According to HSE06, a N-on-O substitution neighboring a N-on-O substitution in anatase TiO<sub>2</sub> (charge +1, spin 1/2, about Cs symmetry, nucleus: Ti with 4 O at 1.84 to 1.93 Å and 2 N at 1.90 to 2.23 Å, 2.23 Å from the atom with the most spin) (remark: hardly checked against measurements for such a metal; this charge is never the stable one; much of the isotropic part may be the PAW potential's error; the orbital term is left out, and may be large) has a ⁴⁷Ti Fermi contact term a<sub>iso</sub> of 2.77 MHz.
At the PBEsol on HSE06 geometries level, Hf on Zr's site next to Ti on Zr's site in monoclinic ZrO2 in P21/c (charge -1, spin 1/2, about C1 symmetry, nucleus: Ti with 7 O at 2.03 to 2.34 Å, part of the defect and with the most spin) (remark: transition-metal guests' couplings missed their lab check; much of the isotropic part may be the PAW potential's error; the orbital term is left out, and may be large) shows a ⁴⁷Ti Fermi contact term a<sub>iso</sub> of 31.3 MHz.
According to DD-PBE0 on HSE06 geometries, an Os-on-Ti substitution in tetragonal SrTiO<sub>3</sub> (charge +3, spin 1/2, about C1 symmetry, nucleus: Ti with 6 O at 1.86 to 2.11 Å, 4.0 Å from the atom with the most spin, mean of 2 alike) (remark: hardly checked against measurements for such a metal; some of the distortion may be the host's own) has a ⁴⁷Ti Fermi contact term a<sub>iso</sub> of 0.57 MHz and an A<sub>dip</sub>(⁴⁷Ti) (A∥ = A<sub>iso</sub> + 2A_dip) of -0.03 MHz.
According to r2SCAN on HSE06 geometries, a Ti-on-Hf substitution neighboring a F-on-O substitution in zircon-type HfSiO<sub>4</sub> (charge -1, spin 1, about Cs symmetry, nucleus: Ti with 7 O at 2.11 to 2.36 Å, part of the defect and with the most spin) (remark: transition-metal guests' couplings missed their lab check; much of the isotropic part may be the PAW potential's error; the orbital term is left out, and may be large; in a test radical the isotropic part was over 25% off the all-electron value) has a ⁴⁷Ti Fermi contact term a<sub>iso</sub> of 22.2 MHz.